Computed values

Within r²SCAN, the S-Mg pair (S_N–Mg_Ga) in wurtzite GaN is found to have a binding energy (positive if they attract) (Mg_Ga(-1) + S_N(+1) → Mg_Ga–S_N(0)) of 0.63 eV.